* monoclinic Y2CuHfO6 [P21/c]: r2SCAN largest atomic moment 0.51 μB, magnetisation 0.00 T
* Fe6NiRh4Ga [P2/m]: r2SCAN density 9.39 g/cm³, energy above competing phases 47 meV/atom, cohesive energy 5.02 eV/atom, states at Fermi level 0.73 per eV per atom
* triclinic Mo2Te3 [P-1]: r2SCAN+rVV10 formation energy -0.1 eV per atom
* monoclinic CuSe2O5 (copper diselenite) [C2/c]: r2SCAN+U+rVV10 bulk modulus 32 GPa
* monoclinic Mg2NbN3 [Cc]: r2SCAN shear modulus 124 GPa, Young's modulus 296 GPa
* triclinic RuNbO5 [P-1]: r2SCAN+rVV10 largest atomic moment 1.06 μB, magnetisation 0.00 T, lead of parallel spins over the best other order -166 meV per magnetic atom
* Ba2RuO6 [C2/m]: r2SCAN (remark: the magnetic order is undecided) net magnetic moment 0.3 μB per atom
* K3BaNb4O12 [Im-3m]: r2SCAN shear modulus 121 GPa, Young's modulus 301 GPa
* rhombohedral CoIr [R-3m]: r2SCAN density 16.29 g/cm³, cohesive energy 5.88 eV/atom, states at Fermi level 1.068 per eV per atom
* 4H-BaRhO3 [P63/mmc]: PBEsol (remark: the magnetic order is undecided) largest atomic moment 0.29 μB, magnetisation 0.10 T, size of the spin polarisation at Fermi level 22 %, lead of parallel spins over the best other order 2 meV per magnetic atom
* orthorhombic Cd3Cr9S16 [Cmc21]: r2SCAN density 4.12 g/cm³, cohesive energy 3.91 eV/atom
* CuInGe2P4 [P-421m]: r2SCAN+rVV10 density 4.54 g/cm³, energy above competing phases 37 meV/atom, cohesive energy 3.79 eV/atom